Calculated properties

gaseous ScCl3(OH2)⁺, doublet, cation of: aquatrichloroscandium
functional: ωB97X-D3(BJ)
highest Hirshfeld spin population on one Cl atom: 0.50
Hirshfeld spin population on the aqua ligand: 0.0

amorphous InGaZnO₄ (a-InGaZnO₄), Ga atom (bonded to 4 O; 3.62 Å from the defect) at interstitial H (charge -1; as H on metal; nearest metals In at 1.9 Å, In at 1.9 Å, Ga at 2.8 Å, Ga at 2.8 Å and Zn at 3.2 Å)
functional: HSE06 on r²SCAN geometries
remark: such values missed their lab check; a learned potential made the glass; usually not the lowest form at this charge; includes a lasting rearrangement of the glass
quadrupole coupling C_Q of ⁷¹Ga: -15.0 MHz

amorphous indium-zinc oxide (1:1 In:Zn), Zn atom (neighbours O at 1.92, 1.95 and 2.06 Å; H at 1.73 Å; nearest metal Zn at 2.83 Å; 1.73 Å from the defect) at an O vacancy holding one H (charge +1; as H on metal; the missing O was bonded to 3 In and 1 Zn; nearest metals Zn at 2.0 Å, In at 2.2 Å, In at 2.2 Å, In at 2.7 Å and Zn at 3.3 Å)
functional: r2SCAN
remark: such values missed their lab check; a learned potential made the glass
quadrupole coupling C_Q of ⁶⁷Zn: 19.3 MHz
field-gradient asymmetry η: 0.72

Hf₀.₅Zr₀.₅O₂:Gd (Pca2₁, 6.25% cation-site substitution, 1.56% of O sites vacant for charge balance), (001) thin film, 0% epitaxial strain, one Hf₁₅Zr₁₅Gd₂O₆₃ SQS supercell, lowest unconstrained path found for ferroelectric switching of 32 f.u.
functional: PBEsol
remark: not checked against measurements; the path passes a structure below both polar states
switching barrier: 31.0 meV per formula unit

the gas-phase reaction CHICO → CHI + CO
functional: a collision-limit estimate on PBE0-D3(BJ) with Lindemann falloff
remark: not checked against measurements; a ground state's spin is unsure
log10 of an upper bound on the rate constant in s⁻¹ (300 °C, in 100 Pa of N2): -14.2

freestanding (001)-oriented ZrO₂ thin film 6 cation layers thick, cut from the ferroelectric orthorhombic Pca2_1 phase, polar axis c, with 1 × (O²⁻ added on the positive face and O²⁻ taken off on the negative face) per 27 Å² cell, faces named by its polarization as cut
functional: one-shot HSE06 on r²SCAN+rVV10 orbitals and geometries
remark: not checked against measurements; the film left that phase as it relaxed, and what it became depends on the search; the k-mesh can miss a band edge
ionisation energy (polarization's positive face): 7.82 eV
ionisation energy (polarization's negative face): 8.09 eV
electron affinity (polarization's positive face): 2.65 eV
electron affinity (polarization's negative face): 2.92 eV
computed band gap (counting any surface states): 5.17 eV

beryllium-doped GaAs (F-43m) with a dopant concentration of 8.1×10²⁰ atoms/cm³ (3.7% of the gallium replaced), periodic neutral impurities, r2SCAN lattice of the undoped host, spin-orbit coupling neglected
functional: TASK on r²SCAN geometries
remark: not checked against measurements
Fermi level below the valence band edge (undoped host with as many holes in jellium): 0.263 eV

EtCOOH adsorbed on bare anatase TiO2(101), 0.86 intact molecules per nm²
functional: rev-vdW-DF2//r²SCAN+rVV10
adsorption energy (negative if bound): -1.24 eV